Calculated properties

We ran r2SCAN+rVV10 on C₁₃H₁₈N₂O in P2₁, no. 4 and found that its shortest H–N distance is 1.01 Å, its shortest C–H distance is 1.08 Å, its shortest C–O distance is 1.23 Å and its nearest-neighbour C–C distance is 1.39 Å. We ran r²SCAN on CsLiCuP in R3m and found that its shortest Cu–P distance is 2.40 Å, its shortest Li–P distance is 2.44 Å and its shortest Cs–Li distance is 3.30 Å. When Ni8Al2As in Immm is calculated with r²SCAN, the shortest Ni–As distance is 2.23 Å, the shortest Ni–Al distance is 2.42 Å and the nearest-neighbour Ni–Ni distance is 2.46 Å. We ran r2SCAN+rVV10 on C₆H₁₆Cl₂N₂ in P2₁/c, no. 14 and found that its shortest H–N distance is 1.04 Å, its shortest C–H distance is 1.09 Å and its shortest H–Cl distance is 2.11 Å.